DFT results

| formula | symmetry | method | remark | B/G | longitudinal wave speed c_L [km s⁻¹] | transverse speed of sound [km s⁻¹] | average sound speed v_avg [km s⁻¹] | θ_Debye [K] | glass limit of κ_lat [W m-1 K-1] |
|---|---|---|---|---|---|---|---|---|---|
| CoNiRhPt | I-4m2 | DFT (r2SCAN) | metallic, and in good metals electrons carry most of the heat | 2.14 | 5.29 | 2.84 | 3.17 | 402 | 1.1 |
| V3O6(AsO4) | P-4m2 | r2SCAN+rVV10 | - | 1.69 | 5.71 | 3.29 | 3.65 | 471 | 1.3 |
| In2BiSe | I4_1/amd | r2SCAN+rVV10 | metallic, and in good metals electrons carry most of the heat | 2.23 | 3.36 | 1.78 | 1.99 | 197 | 0.42 |
| Cu2MnGaSe4 | I-42m | DFT (r2SCAN) | metallic, and in good metals electrons carry most of the heat | 3.41 | 4.12 | 1.89 | 2.13 | 226 | 0.56 |
| BaSr4Au2O8 | I4/mmm | DFT (r2SCAN) | - | 2.59 | 4.59 | 2.32 | 2.60 | 309 | 0.82 |
| NbRh3Zn2 | Cmmm | DFT (r2SCAN) | metallic, and in good metals electrons carry most of the heat | 2.90 | 5.41 | 2.63 | 2.96 | 363 | 1.0 |
| AgGaAl4S8 | P-42m | DFT (r2SCAN) | - | 1.98 | 4.99 | 2.74 | 3.06 | 326 | 0.75 |
| La5PdGa4 | P4/mmm | DFT (r2SCAN) | metallic, and in good metals electrons carry most of the heat | 2.58 | 3.61 | 1.83 | 2.05 | 205 | 0.46 |
| La2CoPtO6 | P21/c | r2SCAN+U | - | 3.15 | 5.38 | 2.54 | 2.86 | 365 | 1.1 |
| C5H4AgN2O6Re | P21/c | r2SCAN+rVV10 | - | 3.61 | 2.89 | 1.30 | 1.46 | 189 | 0.58 |
| Zr3Pd4Si4 | Immm | DFT (r2SCAN) | metallic, and in good metals electrons carry most of the heat | 1.88 | 6.27 | 3.50 | 3.89 | 459 | 1.2 |
| Sc5CuAl4 | P4/mmm | DFT (r2SCAN) | metallic, and in good metals electrons carry most of the heat | 1.81 | 6.40 | 3.61 | 4.02 | 449 | 1.1 |